With HSE, we obtain for P on Ge's site next to a vacancy of Ge in diamond-cubic Ge (space group Fd-3m) (at the measured lattice, charge -2, spin 1/2, about Cs symmetry, nucleus: Ge with 4 Ge at 2.46 to 2.51 Å, 4.43 Å from the atom with the most spin, mean of 2 alike) (remark: probably depends on the cell's size; sensitive to the k-mesh; the isotropic part lacks core polarization) a principal HFCC A(⁷³Ge), smallest in magnitude of -6.57 MHz, a ⁷³Ge principal hyperfine coupling constant of intermediate magnitude of -6.62 MHz and a ⁷³Ge principal hyperfine coupling constant (largest in magnitude) of -9.18 MHz.